Relaxed structures from a DFT study of interstitial N near the interface of amorphous HfO2 on amorphous In3GaZn2O8

They can include metastable forms and reference structures, such as a clean host or a free molecule. Learned potentials proposed many of the starting structures, and made any amorphous part.

A periodic cell (Ga10Hf40In30NO160Zn20, charge +1), relaxed in r2SCAN:
261
Lattice="11 0 0 0 11 0 0 0 26.6804" pbc="T T T"
O 7.871 1.01 0.005
O 6.168 7.92 0.155
In 1.717 9.212 0.166
O 4.393 5.53 0.318
N 5.984 9.307 0.475
O 3.948 0.279 0.615
O 3.444 8.164 0.601
Ga 0.852 4.103 0.738
In 9.608 1.891 0.909
O 10.479 5.482 0.909
Zn 4.803 1.958 1.063
O 0.342 7.828 1.13
O 7.214 9.638 1.195
O 7.013 5.468 1.605
In 9.866 9.388 1.775
O 0.883 10.28 1.8
O 0.518 2.689 1.96
O 1.945 5.082 1.961
In 3.691 6.473 2.029
Zn 6.911 7.482 2.033
In 4.489 9.633 2.034
Zn 7.194 0.473 2.106
O 8.812 7.57 2.314
O 9.174 0.292 2.396
In 1.797 1.05 2.38
O 6.291 2.289 2.426
Zn 5.912 4.153 2.431
In 8.915 5.258 2.395
Ga 0.735 6.47 2.398
O 3.496 2.281 2.552
O 9.055 3.162 2.757
O 5.18 7.735 2.907
O 2.144 7.376 3.203
O 3.06 10.506 3.309
Zn 2.992 3.926 3.41
O 5.792 10.768 3.408
O 4.604 5.064 3.475
O 10.591 5.805 3.68
Zn 4.377 1.032 3.883
Zn 7.64 2.429 3.933
In 1.584 9.185 3.915
O 10.436 9.19 3.944
In 10.94 3.513 4.014
O 0.651 1.34 4.266
O 7.918 5.629 4.285
In 9.912 0.17 4.525
In 9.173 7.452 4.536
In 5.659 6.593 4.754
O 7.178 8.112 4.83
O 7.964 0.698 4.9
O 1.822 3.918 4.905
In 6.581 9.975 5.276
O 3.521 1.439 5.512
O 7.011 3.082 5.657
O 9.755 3.641 5.682
O 3.794 6.885 5.807
Ga 8.054 4.646 5.867
O 1.845 9.12 5.955
In 1.542 1.325 6.244
In 2.58 5.238 6.342
O 4.71 9.729 6.325
O 6.269 5.467 6.376
O 10.691 0.1 6.511
O 9.818 7.959 6.463
Ga 3.397 8.438 6.702
Ga 4.235 0.435 6.909
Zn 5.463 3.564 6.894
In 7.619 1.434 6.96
Zn 0.216 9.189 6.987
O 7.442 10.359 7.16
O 5.563 1.562 7.429
O 8.754 5.327 7.472
O 0.953 5.586 7.509
O 3.791 4.171 7.573
In 10.526 4.015 7.702
O 2.688 0.353 7.863
Ga 9.104 7.093 7.885
O 0.844 2.334 7.952
O 9.068 2.32 8.091
Zn 6.453 6.008 8.186
O 3.013 8.086 8.5
In 10.33 0.601 8.577
O 7.518 7.597 8.716
O 6.346 4.024 8.8
O 0.504 9.758 8.864
Zn 1.383 6.713 9.042
In 7.022 9.701 9.075
O 10.353 7.054 9.25
Zn 5.416 1.311 9.448
Zn 2.092 2.053 9.417
In 2.612 9.936 9.5
In 4.357 4.429 9.617
O 4.917 10.389 9.581
O 7.284 1.159 9.697
O 9.063 10.043 9.713
In 8.026 3.341 9.772
O 10.039 4.249 9.813
O 5.351 6.368 9.791
O 3.982 2.424 9.918
O 2.679 5.657 10.205
Ga 10.493 8.8 10.27
O 10.442 1.231 10.532
In 3.776 7.363 10.687
O 1.273 7.943 10.729
O 2.284 0.516 10.769
Ga 9.786 5.928 10.767
O 7.994 5.274 11.147
In 7.001 7.084 11.06
O 6.591 9.099 11.116
In 8.544 0.565 11.248
O 1.649 3.01 11.198
O 9.152 7.68 11.335
O 3.49 9.162 11.599
Ga 5.117 10.137 11.573
In 10.615 3.056 11.655
O 8.502 2.692 11.776
Zn 0.746 0.389 11.878
In 3.569 1.938 11.975
O 4.064 4.088 12.065
In 2.052 4.848 12.082
O 10.816 9.693 12.077
O 5.431 0.887 12.226
O 10.878 5.275 12.156
O 5.263 6.827 12.475
In 1.378 8.348 12.793
Zn 8.094 4.255 12.88
O 8.036 10.672 13.004
In 9.133 8.8 13.122
O 10.812 1.488 13.197
Ga 5.003 5.15 13.199
O 2.314 6.498 13.396
O 2.623 1.014 13.613
O 6.419 4.132 13.717
O 5.218 9.856 13.67
O 1.209 3.895 13.929
O 10.695 7.57 13.919
O 7.676 7.632 13.965
Zn 5.818 8.023 13.984
Hf 6.41 0.376 14.222
Hf 0.069 5.646 14.349
O 9.266 4.636 14.358
Zn 3.406 10.371 14.359
Zn 9.841 0.682 14.748
Hf 1.193 2.04 14.723
O 2.274 8.768 14.71
O 5.216 1.918 15.03
O 4.365 5.283 14.963
Hf 3.156 6.93 15.349
O 8.172 0.217 15.415
Zn 8.29 6.724 15.502
O 0.567 10.994 15.471
O 10.399 2.411 15.714
Hf 5.87 3.866 15.687
O 4.899 7.987 15.692
O 1.512 5.836 15.882
O 10.014 5.964 16.243
O 5.9 10.776 16.194
O 2.437 2.39 16.303
O 7.548 2.707 16.261
Hf 9.225 3.91 16.346
O 7.041 5.381 16.331
O 3.228 10.694 16.312
Hf 1.446 9.69 16.673
Hf 4.377 1.248 16.805
O 7.676 7.927 17.009
Hf 5.876 8.937 17.247
Hf 7.841 0.845 17.297
O 4.826 3.364 17.323
O 2.549 7.746 17.278
O 10.861 8.257 17.317
O 0.012 4.043 17.634
Hf 0.606 6.346 17.633
O 9.607 10.681 17.859
Hf 1.802 3.129 18.029
O 8.569 4.567 18.189
O 5.978 1.255 18.281
Hf 7.034 5.973 18.33
O 5.299 7.296 18.337
Hf 9.124 8.743 18.294
O 7.31 10.025 18.471
O 1.809 10.277 18.537
O 8.99 1.955 18.581
O 3.351 1.868 18.689
O 2.14 5.04 18.683
O 4.74 9.777 18.809
Hf 3.49 8.118 19.149
O 0.68 1.883 19.174
Hf 5.226 2.95 19.387
Hf 9.928 3.628 19.438
O 8.293 7.135 19.437
O 6.032 4.752 19.451
O 10.646 5.881 19.482
Hf 10.01 0.425 19.743
O 1.487 7.658 19.721
Hf 2.572 0.476 20.02
O 10.117 9.175 20.015
Hf 6.257 10.982 20.108
O 6.778 2.158 20.534
O 3.703 6.611 20.509
Hf 1.573 5.739 20.564
O 4.553 0.972 20.706
O 8.662 4.52 20.754
O 3.021 9.535 20.811
O 0.531 3.994 20.905
O 8.235 10.851 20.874
O 0.669 0.035 20.975
O 9.688 2.092 21.043
O 4.25 3.628 21.049
Hf 9.328 6.366 21.096
Hf 0.799 8.966 21.234
O 2.328 1.862 21.608
O 6.023 9.703 21.713
O 0.179 6.914 21.9
Hf 0.435 2.238 22.032
Hf 7.547 3.297 21.977
Hf 4.492 5.444 22.019
O 8.07 7.664 22.03
O 6.49 5.048 22.371
O 2.379 5.58 22.42
Hf 8.133 9.619 22.511
Hf 4.115 2.129 22.585
Hf 4.169 9.137 22.596
O 10.23 9.363 22.76
O 2.114 8.486 22.863
O 4.025 0.063 23.119
O 8.938 5.463 23.085
O 5.018 7.246 23.067
O 6.099 2.293 23.207
O 4.101 4.074 23.532
O 0.433 0.802 23.572
Hf 7.256 6.599 23.643
O 8.564 2.759 23.654
Hf 1.431 6.781 23.718
O 0.333 3.312 23.753
O 7.217 8.634 24.244
O 8.638 10.803 24.189
O 3.171 1.947 24.57
Hf 9.611 4.266 24.636
Hf 10.656 10.249 24.586
O 4.128 9.089 24.748
O 0.043 5.826 24.894
O 5.854 5.809 24.992
O 2.924 6.206 24.974
O 6.006 0.306 25.131
Hf 7.044 2.119 25.059
O 0.571 8.333 25.138
Hf 3.941 0.099 25.189
Hf 1.062 1.936 25.174
Hf 3.871 4.18 25.491
O 8.48 6.32 25.461
O 1.896 10.747 25.452
Hf 4.526 7.268 25.555
Hf 7.505 10.003 25.763
O 8.075 3.689 25.936
O 10.703 0.699 26.137
O 5.386 2.937 26.121
O 10.644 3.221 26.197
Hf 10.184 7.103 26.189
O 2.188 3.451 26.307
O 9.412 9.139 26.279
Zn 6.966 5.192 26.418

A periodic cell (Ga10Hf40In30NO160Zn20, charge +1), relaxed in r2SCAN:
261
Lattice="11 0 0 0 11 0 0 0 26.6804" pbc="T T T"
O 7.832 1.001 0.047
O 5.765 8.716 -0.003
In 1.647 9.3 0.223
O 4.407 5.631 0.282
N 7.052 8.33 0.461
O 4.675 0.2 0.591
O 3.356 8.201 0.617
Ga 0.838 4.108 0.742
In 9.613 1.844 0.931
O 10.482 5.481 0.891
Zn 4.903 2.032 1.075
O 0.29 7.84 1.146
O 7.442 9.565 1.24
O 7.018 5.388 1.62
In 9.727 9.363 1.811
In 4.652 9.568 1.897
O 0.744 10.274 1.886
Zn 7.146 0.497 2.048
O 0.519 2.685 1.954
O 1.937 5.078 1.962
In 3.638 6.487 2.014
Zn 6.937 7.327 2.188
In 1.764 1.032 2.328
O 9.132 0.321 2.429
In 8.94 5.204 2.397
Ga 0.705 6.466 2.402
O 8.857 7.468 2.409
O 3.483 2.248 2.455
O 6.273 2.296 2.551
Zn 5.945 4.156 2.589
O 9.07 3.126 2.775
O 5.173 7.713 2.856
O 3.091 10.465 3.079
O 2.105 7.363 3.221
Zn 2.986 3.879 3.368
O 5.838 10.698 3.37
O 4.561 5.08 3.493
O 10.614 5.729 3.694
Zn 4.375 0.948 3.778
In 1.57 9.224 3.825
Zn 7.681 2.386 3.978
In 10.952 3.485 4.028
O 10.392 9.166 3.973
O 0.661 1.31 4.25
O 7.909 5.571 4.284
In 9.911 0.153 4.522
In 9.185 7.399 4.571
In 5.611 6.584 4.789
O 7.159 8.06 4.806
O 7.967 0.668 4.946
O 1.853 3.849 4.901
In 6.599 9.942 5.257
O 3.521 1.348 5.422
O 7.02 3.056 5.695
O 9.76 3.613 5.693
O 3.754 6.87 5.8
Ga 8.053 4.617 5.879
O 1.842 9.172 5.88
In 1.554 1.305 6.221
In 2.571 5.2 6.327
O 4.714 9.689 6.287
O 6.259 5.454 6.387
O 10.69 0.101 6.508
O 9.819 7.938 6.482
Ga 3.359 8.442 6.66
Ga 4.239 0.401 6.848
Zn 5.465 3.542 6.903
Zn 0.223 9.191 6.946
In 7.611 1.394 6.994
O 7.417 10.315 7.166
O 5.542 1.534 7.415
O 8.754 5.31 7.478
O 0.95 5.563 7.497
O 3.787 4.149 7.569
In 10.526 3.991 7.704
O 2.707 0.338 7.832
O 0.856 2.314 7.94
Ga 9.109 7.07 7.903
O 9.067 2.304 8.104
Zn 6.446 5.998 8.194
O 2.983 8.082 8.459
In 10.345 0.59 8.572
O 7.523 7.571 8.735
O 6.338 4.015 8.807
O 0.505 9.742 8.842
Zn 1.39 6.708 9.018
In 7.019 9.676 9.083
O 10.367 7.037 9.257
Zn 5.391 1.28 9.426
Zn 2.098 2.046 9.407
In 2.614 9.926 9.479
In 4.349 4.424 9.615
O 4.906 10.36 9.591
O 7.266 1.14 9.68
O 9.065 10.031 9.708
In 8.02 3.333 9.771
O 10.037 4.239 9.815
O 5.338 6.369 9.794
O 3.982 2.416 9.916
O 2.671 5.65 10.2
Ga 10.502 8.792 10.261
O 10.438 1.22 10.529
In 3.761 7.357 10.699
O 1.291 7.947 10.721
O 2.283 0.504 10.753
Ga 9.787 5.92 10.771
O 7.994 5.266 11.149
In 6.997 7.073 11.066
O 6.597 9.092 11.128
In 8.535 0.554 11.233
O 1.648 3 11.195
O 9.156 7.673 11.331
In 10.611 3.046 11.646
O 3.49 9.153 11.62
Ga 5.115 10.127 11.579
O 8.494 2.68 11.771
Zn 0.747 0.386 11.87
In 3.568 1.931 11.968
O 4.06 4.084 12.063
In 2.048 4.84 12.08
O 10.819 9.687 12.067
O 5.429 0.882 12.225
O 10.877 5.266 12.158
O 5.257 6.824 12.477
In 1.383 8.352 12.789
Zn 8.097 4.246 12.881
O 8.04 10.675 13.002
In 9.133 8.8 13.111
O 10.815 1.488 13.193
Ga 5 5.146 13.197
O 2.308 6.495 13.397
O 2.622 1.009 13.606
O 6.42 4.134 13.717
O 5.224 9.858 13.679
O 1.214 3.898 13.932
O 10.696 7.571 13.913
O 7.675 7.628 13.951
Zn 5.819 8.021 13.983
Hf 6.41 0.385 14.218
Hf 0.071 5.649 14.349
O 9.264 4.644 14.36
Zn 3.409 10.371 14.361
Zn 9.838 0.691 14.744
Hf 1.194 2.04 14.716
O 2.273 8.771 14.711
O 5.215 1.929 15.031
O 4.365 5.287 14.962
Hf 3.154 6.933 15.347
O 8.167 0.233 15.411
O 0.566 0 15.469
Zn 8.293 6.726 15.491
O 10.402 2.42 15.713
Hf 5.87 3.875 15.687
O 4.896 7.991 15.688
O 1.513 5.839 15.89
O 10.016 5.972 16.245
O 5.899 10.795 16.199
O 2.445 2.395 16.293
O 7.549 2.719 16.265
O 7.044 5.389 16.33
O 3.229 10.702 16.316
Hf 9.228 3.92 16.351
Hf 1.445 9.701 16.673
Hf 4.376 1.262 16.807
O 7.668 7.94 16.99
Hf 5.869 8.947 17.241
Hf 7.834 0.858 17.295
O 4.829 3.38 17.327
O 2.549 7.755 17.278
O 10.86 8.268 17.308
O 0.007 4.049 17.638
Hf 0.607 6.36 17.635
O 9.597 10.705 17.843
Hf 1.798 3.138 18.013
O 8.572 4.575 18.194
O 5.974 1.277 18.291
Hf 7.04 5.984 18.323
O 5.298 7.315 18.341
Hf 9.114 8.765 18.265
O 7.3 10.036 18.459
O 1.792 10.289 18.541
O 8.98 1.966 18.596
O 3.347 1.89 18.687
O 2.14 5.042 18.689
O 4.735 9.796 18.808
Hf 3.485 8.135 19.149
O 0.687 1.884 19.159
Hf 5.217 2.979 19.4
O 8.313 7.149 19.415
Hf 9.934 3.628 19.451
O 6.035 4.774 19.454
O 10.652 5.865 19.489
Hf 9.991 0.437 19.744
O 1.476 7.657 19.709
Hf 2.547 0.514 20.016
O 10.105 9.209 19.984
Hf 6.227 10.996 20.094
O 3.7 6.642 20.515
O 6.764 2.196 20.554
Hf 1.564 5.731 20.566
O 4.538 1.004 20.705
O 8.653 4.527 20.748
O 2.998 9.571 20.799
O 0.532 3.976 20.934
O 8.198 10.859 20.858
O 0.647 0.063 20.992
O 9.7 2.087 21.06
O 4.244 3.68 21.064
Hf 9.325 6.371 21.084
Hf 0.773 8.983 21.201
O 2.324 1.89 21.616
O 5.982 9.708 21.705
O 0.166 6.932 21.885
Hf 7.535 3.336 21.991
Hf 4.483 5.502 22.04
O 8.043 7.65 22.008
Hf 0.436 2.212 22.081
O 6.482 5.106 22.404
O 2.367 5.608 22.425
Hf 8.053 9.607 22.481
Hf 4.109 2.179 22.596
Hf 4.093 9.209 22.602
O 10.162 9.364 22.712
O 2.059 8.538 22.828
O 4.03 0.127 23.14
O 8.968 5.446 23.078
O 6.093 2.354 23.225
O 4.868 7.314 23.15
O 8.579 2.756 23.646
O 4.114 4.143 23.556
O 0.605 0.702 23.663
Hf 7.324 6.594 23.676
Hf 1.428 6.83 23.699
O 0.329 3.262 23.789
O 7.219 8.608 24.218
O 8.574 10.804 24.171
Hf 10.503 10.243 24.544
O 3.222 2.003 24.571
Hf 9.642 4.26 24.651
O 3.909 9.191 24.754
O 0.057 5.872 24.871
O 6.078 0.275 25.015
Hf 7.079 2.104 25.038
O 5.901 5.974 25.044
O 2.888 6.244 24.979
O 0.632 8.444 25.146
Hf 4.046 0.179 25.233
Hf 1.112 1.889 25.265
Hf 3.864 4.22 25.504
O 8.527 6.284 25.46
Hf 4.46 7.353 25.493
Hf 7.464 9.944 25.787
O 8.081 3.689 25.918
O 10.687 0.629 26.108
O 5.412 2.98 26.098
O 2.193 0.192 26.155
O 10.637 3.175 26.22
Hf 10.204 7.138 26.178
O 9.446 9.148 26.19
O 2.18 3.503 26.298
Zn 6.943 5.165 26.427

A periodic cell (Ga10Hf40In30NO160Zn20, net moment 1 μB), relaxed in r2SCAN:
261
Lattice="11 0 0 0 11 0 0 0 26.6804" pbc="T T T"
N 6.047 7.577 0.101
In 1.777 9.207 0.217
O 4.872 0.056 0.567
O 4.529 5.037 0.641
Ga 0.889 4.093 0.728
O 3.509 8.136 0.66
O 10.506 5.371 0.906
In 9.64 1.888 0.968
Zn 5.044 1.896 1.068
O 0.526 7.716 1.081
O 7.42 9.655 1.387
O 7.111 5.416 1.596
O 9.002 7.405 1.746
Zn 7.074 7.555 1.788
In 9.685 9.436 1.794
In 1.893 0.95 1.927
O 0.607 2.617 1.902
O 0.741 10.178 1.859
O 1.98 5.061 1.96
In 3.746 6.45 2.034
In 4.794 9.543 1.985
Zn 7.21 0.438 2.216
Zn 5.767 4.203 2.191
O 3.564 2.186 2.398
O 6.433 2.357 2.395
In 8.971 5.241 2.42
Ga 0.819 6.466 2.436
O 9.227 0.412 2.456
O 9.173 3.172 2.813
O 5.336 7.681 2.824
O 3.106 10.444 2.961
Zn 3.066 3.83 3.3
O 2.217 7.367 3.265
O 4.629 5.051 3.528
O 5.791 10.766 3.499
O 10.611 5.915 3.698
In 1.555 9.243 3.725
Zn 4.239 0.908 3.818
Zn 7.653 2.485 3.925
O 10.32 9.137 3.914
In 0.029 3.382 4.012
O 0.694 1.28 4.265
O 7.995 5.666 4.311
In 9.932 0.17 4.516
In 9.283 7.406 4.649
In 5.771 6.575 4.681
O 7.302 8.142 4.732
O 1.892 3.943 4.795
O 7.984 0.724 4.912
In 6.641 9.962 5.286
O 3.502 1.362 5.482
O 7.069 3.124 5.678
O 9.835 3.667 5.676
O 3.861 6.921 5.726
O 1.857 9.294 5.784
Ga 8.133 4.66 5.887
In 1.544 1.166 6.231
In 2.628 5.273 6.218
O 4.754 9.727 6.31
O 6.349 5.537 6.38
O 10.654 0.056 6.521
O 9.889 7.946 6.556
Ga 3.371 8.481 6.551
Ga 4.271 0.43 6.889
In 7.641 1.441 6.941
Zn 5.516 3.614 6.868
Zn 0.307 9.185 6.974
O 7.467 10.361 7.178
O 5.58 1.588 7.405
O 3.836 4.236 7.504
O 8.828 5.306 7.501
O 1.032 5.548 7.474
In 10.603 3.991 7.688
O 2.744 0.314 7.886
O 0.863 2.262 7.929
Ga 9.145 7.059 7.946
O 9.081 2.331 8.088
Zn 6.364 6.077 8.186
O 2.877 8.104 8.298
In 10.32 0.587 8.567
O 7.539 7.577 8.75
O 6.336 4.084 8.808
O 0.509 9.766 8.86
Zn 1.475 6.738 8.97
In 7.035 9.703 9.083
O 10.42 7.032 9.286
Zn 5.421 1.329 9.414
Zn 2.136 1.956 9.362
In 2.647 9.826 9.511
In 4.315 4.466 9.557
O 4.972 10.393 9.583
O 7.287 1.184 9.698
In 8.026 3.365 9.743
O 9.064 10.034 9.726
O 10.063 4.245 9.811
O 5.278 6.435 9.821
O 3.989 2.449 9.893
O 2.65 5.65 10.236
Ga 10.519 8.804 10.256
O 10.438 1.208 10.523
O 2.314 0.469 10.741
O 1.34 8.011 10.719
Ga 9.809 5.918 10.781
In 7.013 7.08 11
In 3.751 7.223 11.061
In 8.535 0.568 11.25
O 1.654 2.971 11.199
O 8.01 5.273 11.159
O 6.652 9.11 11.162
O 9.171 7.671 11.334
In 10.606 3.041 11.597
O 3.545 9.171 11.592
Ga 5.152 10.14 11.553
O 8.49 2.699 11.759
Zn 0.767 0.393 11.856
In 3.56 1.929 11.94
O 4.051 4.081 12.096
In 2.029 4.802 12.114
O 10.81 9.699 12.079
O 5.434 0.898 12.229
O 10.87 5.256 12.187
O 5.372 6.782 12.525
In 1.34 8.348 12.794
Zn 8.057 4.227 12.891
O 8.076 10.709 13.046
In 9.13 8.804 13.104
O 10.802 1.516 13.156
O 2.559 6.589 13.225
Ga 4.983 5.121 13.252
O 2.594 0.999 13.572
O 5.199 9.859 13.669
O 6.402 4.116 13.781
O 10.702 7.519 13.894
O 1.212 3.93 13.964
Zn 5.856 8.051 13.978
O 7.71 7.7 14.055
Hf 6.354 0.421 14.211
Zn 3.374 10.369 14.333
O 9.198 4.604 14.411
Hf 10.974 5.601 14.388
Zn 9.754 0.727 14.672
Hf 1.163 2.036 14.694
O 2.23 8.775 14.689
O 4.318 5.3 14.997
O 5.194 1.938 15.07
Hf 3.127 6.979 15.348
O 8.063 0.426 15.405
O 0.456 10.945 15.371
Zn 8.28 6.722 15.556
O 10.409 2.428 15.679
O 4.882 7.979 15.665
Hf 5.821 3.898 15.75
O 1.477 5.91 15.859
O 2.445 2.411 16.225
O 5.828 10.763 16.168
O 9.986 5.961 16.27
O 3.087 10.742 16.285
O 7.479 2.799 16.374
Hf 9.236 3.881 16.432
O 6.964 5.441 16.375
Hf 1.342 9.738 16.646
Hf 4.326 1.223 16.825
O 7.621 7.944 17.038
Hf 5.792 8.941 17.196
Hf 7.773 0.916 17.324
O 4.679 3.406 17.333
O 2.504 7.831 17.299
O 10.789 8.294 17.366
O 0.1 4.107 17.609
Hf 0.631 6.427 17.679
O 9.467 10.68 17.659
Hf 1.974 3.316 17.92
O 8.599 4.634 18.236
O 5.921 1.265 18.297
O 9.201 2.058 18.302
Hf 7.056 6.019 18.345
Hf 9.024 8.802 18.322
O 5.287 7.376 18.412
O 4.465 9.892 18.521
O 7.209 10.024 18.515
O 1.264 10.663 18.457
O 3.337 1.888 18.651
O 2.165 5.179 18.719
O 0.85 2.115 19.123
Hf 10.449 0.547 19.246
Hf 3.569 8.129 19.325
Hf 5.228 2.99 19.414
O 5.973 4.813 19.361
Hf 10.018 3.669 19.451
O 10.65 5.861 19.517
O 8.326 7.181 19.483
O 1.444 7.697 19.716
Hf 2.484 0.635 20.028
O 9.986 9.472 19.991
Hf 5.902 10.696 20.042
O 6.804 2.398 20.489
O 3.591 6.58 20.647
O 4.492 1.02 20.69
Hf 1.504 5.772 20.651
O 2.7 9.677 20.712
O 9.796 1.937 20.776
O 8.712 4.484 20.782
O 5.084 9.037 20.903
O 0.63 0.156 20.988
O 0.504 3.978 21.017
O 4.244 3.685 21.088
Hf 9.273 6.346 21.149
Hf 0.678 9.049 21.185
O 7.334 10.657 21.389
O 2.289 1.907 21.638
O 0.083 6.947 21.898
Hf 7.447 3.437 21.996
Hf 0.35 2.129 22.055
O 8.001 7.622 22.085
Hf 4.387 5.451 22.162
O 6.4 5.191 22.357
Hf 3.865 9.147 22.54
Hf 4.105 2.121 22.602
O 2.262 5.626 22.551
Hf 8.207 9.547 22.692
O 1.94 8.505 22.785
O 10.223 9.39 22.775
O 4.202 0.025 23.087
O 8.848 5.406 23.12
O 6.075 2.38 23.204
O 4.774 7.378 23.261
O 8.64 2.69 23.504
O 3.986 4.035 23.569
O 0.63 0.655 23.694
O 0.309 3.212 23.785
Hf 7.253 6.587 23.762
Hf 1.368 6.825 23.857
O 7.302 8.611 24.288
O 8.643 10.844 24.308
O 3.169 1.823 24.507
Hf 9.64 4.207 24.616
Hf 10.543 10.242 24.667
O 3.596 9.222 24.794
O 6.127 0.184 24.948
Hf 7.164 1.996 24.922
O 10.931 5.887 24.913
O 5.686 5.703 24.961
Hf 4.11 0.129 25.249
Hf 1.132 1.901 25.247
O 2.823 6.228 25.172
O 0.612 8.458 25.215
Hf 4.425 7.407 25.422
O 8.406 6.329 25.507
Hf 3.988 4.122 25.567
O 8.006 3.675 25.758
O 5.392 2.7 25.973
Hf 7.479 10.027 25.997
O 10.803 0.596 26.175
O 10.619 3.147 26.203
O 2.203 3.471 26.249
O 5.783 8.82 26.286
O 9.394 9.136 26.259
Zn 6.931 5.186 26.406
Hf 10.101 7.103 26.385
O 2.328 0.29 26.454
O 7.926 1.011 26.665
